Task: estimate the DFT-HSE06 result for the MgAg₂Cu(100) surface [I4̄m2] (film thickness 5.9 Å).
Answer: theoretical band gap 0.00 eV